Simulation summary

methylated a-SiO2 (SiOCH model) with 2.8 Si-CH3 and 1.4 OH per nm², tricarbonyl(trimethylenemethane)ruthenium adsorbed on a full inhibitor layer of butyltrihydroxysilane (bound by Si(nBu)(OH)3 → SiC4H11O3* + H*; 2.8 per nm²), 1.45 nm² cell, gas at 10 Pa by transition-state theory on r2SCAN+rVV10 (remark: not checked against measurements; one patch of a glass that a learned potential made; the slab may have a lower form; with estimated vibrations) => log10 of the equilibrium fractional coverage by the intact molecule, ignoring reactions (250 °C) -8.5